Relaxed structures from a DFT study of the gas-phase addition MoOCl3 + Si2H6 → Mo(SiH3O)(SiH3)Cl3

They can include metastable forms and fragments. Learned potentials proposed many of the starting structures.

A free molecule (3 Cl, 6 H, 1 Mo, 1 O and 2 Si atoms, doublet), relaxed in ωB97X-D3(BJ):
13
pbc="F F F"
Mo 0.208 0.025 0.689
Cl 2.121 -1.23 0.693
Cl 1.012 1.171 2.47
Cl -1.908 0.358 1.49
O 0.142 0.709 -0.962
Si 0.366 2.129 -1.841
H 0.882 3.155 -0.908
H 1.338 1.823 -2.91
H -0.953 2.505 -2.392
Si -0.683 -2.332 0.863
H -0.512 -2.632 2.307
H 0.098 -3.274 0.029
H -2.111 -2.407 0.473
